DFT results

compound & symmetry & theory & mean distance from K to its 7 nearest neighbours [Å] & mean distance from Tl to its 7 nearest neighbours [Å] \\
\hline
I$_5$KLi$_3$Tl & #8 & HSE & 3.628 & 3.626 \\